First-principles data

orthorhombic LaTiN2 (1 0 3) [Pmmn] was studied in r2SCAN, where its work function Φ equals 2.92 eV.
In the lab, V (bcc, Im-3m) shows a mean surface energy of 2.5 J/m². Within r2SCAN, bcc V (3 2 1) is found to have a surface energy per unit area of 2.87 J m-2.